| Compound | Theory | Remark | R(W-Br_LG) in the reactant, LG = leaving group [Å] | Wiberg-Mayer bond order to the leaving group (total) | Relaxed bond force constant k_relaxed for the bond that dissociates [N/m] | q_Bader(LG), reactant (LG = leaving group) [e] | D_e (frozen fragment geometries) [kJ mol⁻¹] |
|---|---|---|---|---|---|---|---|
| gas-phase reaction WBr5 → WBr4 + Br | PBE0-D3(BJ) | spin-orbit coupling is treated only roughly | 2.453 | 0.91 | 180 | -0.43 | 271 |
| gas-phase reaction WBr4 → WBr3 + Br | PBE0-D3(BJ) | - | 2.379 | 1.06 | 251 | -0.43 | 365 |